compound & space group & system & method & result \\
\hline
alpha-Al$_{2}$O$_{3}$ & R-3c, rhombohedral & complex formed by a F-on-O substitution and a Ca-on-Al substitution, +2 charge state, S = 1, near-C1 symmetry & PBEsol on HSE06 geometries & total aluminum spin population -0.01 electrons; total calcium spin population 0.03 electrons; total fluorine spin population 0.00 electrons; total oxygen spin population 1.98 electrons \\
2H-AlN & - & Cr-on-Al substitution, spin-1/2 center with charge +2, near-Cs symmetry & DD-PBE0 on HSE06 geometries & total aluminum spin population 0.04 electrons; total chromium spin population 1.08 electrons; total nitrogen spin population -0.12 electrons \\